Simulation summary

Compound	Symmetry	Case	Theory	Remark	Maximum zone-center phonon frequency (no LO-TO splitting) [cm^-1]
ZrTe	P6̄m2	+2.4% biaxial strain in the (10-10) plane, other dimensions held	r2SCAN	without LO-TO splitting	188
Co₂Ni₂GeSi	P4mm	on the lattice of Pd2Ni2GeSi	r2SCAN	doubtful: the cells may be in different spin or electronic states, so their differences needn't come from the stated change; without LO-TO splitting	400
Ti2S	P63/mmc	-	HSE06	without LO-TO splitting	372
Ga₅AlP₆	C222	-	PBEsol	without LO-TO splitting	441
Ta2V3Mo	R-3m	-	SevenNet-0 (machine-learned potential)	without LO-TO splitting	212
Hg₆Se₂Te₃S	C2	-	SevenNet-l3i5 (machine-learned potential)	doubtful: it relaxed to a cell whose proportions differ from the given one's by over 8%; without LO-TO splitting	295
PtSBr2	P21/m	-1% biaxial strain in the (100) plane	r²SCAN+rVV10	without LO-TO splitting	399
SrCuO₆I	P312	+1.5% uniaxial strain along [1-100], other dimensions held	HSE06	without LO-TO splitting	727
ZnMg3SeTe3	Pmm2	-	r2SCAN	without LO-TO splitting	285
Rb₂ZnGeSe₄	I4̄2m	-2% biaxial strain in the (100) plane	r2SCAN	without LO-TO splitting	287
Ga5As3Se3	Pmm2	-	PET-OMAD-S (machine-learned potential)	without LO-TO splitting	275
Hg2Te2Se3S	Cm	+1.5% biaxial strain in the (001) plane	PET-OMat-S+D3(BJ) (machine-learned potential)	without LO-TO splitting	281